First-principles data

When BaSrMgB2S6 [Cm] (ε_biax = +2% in the (100) plane, all other strains zero) is calculated with r²SCAN, the mean nearest-neighbour (NN) spacing is 2.131 Å, the shortest B–neighbor distance in the first coordination shell is 1.802 Å and the maximum distance from B to its first-shell neighbors is 1.840 Å.

We ran r²SCAN on YO2 [C2/m] (using the LuO2 cell parameters) and found that its mean nearest-neighbour (NN) spacing is 1.957 Å and its mean distance d_avg of the 7 nearest atoms from the Y site is 2.278 Å.

When Ca4SnN4 [P-1] (using the Ca4TiN4 cell parameters) is calculated with r²SCAN, the mean nearest-neighbour (NN) spacing is 2.193 Å and the mean distance d_avg of the 4 nearest atoms from the Sn site is 2.079 Å.

We ran r²SCAN on WMoRu [P4/nmm] (on the lattice of NbMoRu) and found that its mean nearest-neighbour (NN) spacing is 2.621 Å and its mean distance d_avg of the 14 nearest atoms from the W site is 2.910 Å.

When HfAu4 [I4/m] (+1% [001] uniaxial strain, lateral dimensions fixed) is calculated with r²SCAN, the mean nearest-neighbour (NN) spacing is 2.867 Å, the shortest Hf–neighbor distance in the first coordination shell is 2.909 Å and the maximum distance from Hf to its first-shell neighbors is 2.959 Å.

When MoCu2Ni [P4/mmm] (on the lattice of MoRu2Ni) is calculated with r²SCAN, the mean nearest-neighbour (NN) spacing is 2.637 Å and the mean distance d_avg of the 12 nearest atoms from the Cu site is 2.655 Å.

We ran r²SCAN on anti-ThCr2Si2-type La2BiO2 (shear strain of +3.38% between the [001] and [100] directions) and found that its mean nearest-neighbour (NN) spacing is 2.627 Å, its shortest O–neighbor distance in the first coordination shell is 2.369 Å and its maximum distance from O to its first-shell neighbors is 2.376 Å.

When sphalerite (ZnS) (ε_biax = -3% in the (111) plane, all other strains zero) is calculated with r²SCAN, the mean nearest-neighbour (NN) spacing is 2.284 Å, the shortest S–neighbor distance in the first coordination shell is 2.284 Å and the maximum distance from S to its first-shell neighbors is 2.294 Å.

When Zr2Fe2Al [Immm] (+3% [100] uniaxial strain, lateral dimensions fixed) is calculated with r²SCAN, the mean nearest-neighbour (NN) spacing is 2.431 Å, the shortest Al–neighbor distance in the first coordination shell is 2.597 Å and the maximum distance from Al to its first-shell neighbors is 2.597 Å.

When ZnIr2Sn2 [P-3m1] (on the lattice of MgIr2Sn2) is calculated with r²SCAN, the mean nearest-neighbour (NN) spacing is 2.706 Å and the mean distance d_avg of the 6 nearest atoms from the Zn site is 2.736 Å.

We ran r²SCAN on β-CuCNS [P63mc] (shear strain of +1.8% between the [0001] and [1-100] directions) and found that its mean nearest-neighbour (NN) spacing is 1.469 Å, its shortest Cu–neighbor distance in the first coordination shell is 1.884 Å and its maximum distance from Cu to its first-shell neighbors is 1.884 Å.

When Sc2PBi [P63/mmc] (+1.5% biaxial strain in the (11-20) plane, other dimensions held) is calculated with r²SCAN, the mean nearest-neighbour (NN) spacing is 2.780 Å, the shortest Bi–neighbor distance in the first coordination shell is 3.033 Å and the maximum distance from Bi to its first-shell neighbors is 3.036 Å.

We ran HSE06 on YCrF6 [R-3] (ε_biax = -4.5% in the (0001) plane, all other strains zero) and found that its mean nearest-neighbour (NN) spacing is 1.935 Å, its shortest Y–neighbor distance in the first coordination shell is 2.168 Å and its maximum distance from Y to its first-shell neighbors is 2.168 Å.

We ran r²SCAN on NaBeSb [P4/nmm] (using the NaBeAs cell parameters) and found that its mean nearest-neighbour (NN) spacing is 2.594 Å and its mean distance d_avg of the 4 nearest atoms from the Sb site is 2.441 Å.

We ran r²SCAN on AgGeSb [P63mc] (using the NaGeSb cell parameters) and found that its mean nearest-neighbour (NN) spacing is 2.798 Å and its mean distance d_avg of the 7 nearest atoms from the Ag site is 3.237 Å.

We ran r²SCAN on Ba3Sc2S6 [I4/mmm] (using the Ba3Lu2S6 cell parameters) and found that its mean nearest-neighbour (NN) spacing is 2.682 Å and its mean distance d_avg of the 5 nearest atoms from the Sc site is 2.545 Å.

When ordered Ga0.8Al0.2P [Imm2] (using the Ga4AlAs5 cell parameters) is calculated with r²SCAN, the mean nearest-neighbour (NN) spacing is 2.453 Å and the mean distance d_avg of the 4 nearest atoms from the P site is 2.455 Å.

We ran r²SCAN on In2NAs [P-4m2] (ε_biax = -2.4% in the (001) plane, all other strains zero) and found that its mean nearest-neighbour (NN) spacing is 2.292 Å, its shortest N–neighbor distance in the first coordination shell is 2.212 Å and its maximum distance from N to its first-shell neighbors is 2.212 Å.

We ran r²SCAN on Tl2S [P-3m1] (using the Tl2Se cell parameters) and found that its mean nearest-neighbour (NN) spacing is 3.000 Å and its mean distance d_avg of the 6 nearest atoms from the S site is 3.000 Å.

When SnSO [P21212] (using the PbSO cell parameters) is calculated with r²SCAN+rVV10, the mean nearest-neighbour (NN) spacing is 2.065 Å and the mean distance between the Sn site and its first-shell neighbors is 2.153 Å.

When LiAgRuH6 [P-6m2] (using the LiInRuH6 cell parameters) is calculated with r²SCAN, the mean nearest-neighbour (NN) spacing is 1.766 Å and the mean distance d_avg of the 6 nearest atoms from the Ag site is 2.568 Å.

When Ba2HFI2 [P-4m2] (on the lattice of Ba2HFBr2) is calculated with r²SCAN, the mean nearest-neighbour (NN) spacing is 2.884 Å and the mean distance d_avg of the 9 nearest atoms from the I site is 3.453 Å.

When LaAu2AgZn2 [P-3m1] (using the SrAu2AgZn2 cell parameters) is calculated with r²SCAN, the mean nearest-neighbour (NN) spacing is 2.762 Å and the mean distance d_avg of the 14 nearest atoms from the La site is 3.412 Å.

We ran r²SCAN+rVV10 on rhombohedral BN (+2% [11-20] uniaxial strain, lateral dimensions fixed) and found that its mean nearest-neighbour (NN) spacing is 1.450 Å, its shortest N–neighbor distance in the first coordination shell is 1.450 Å and its maximum distance from N to its first-shell neighbors is 1.464 Å.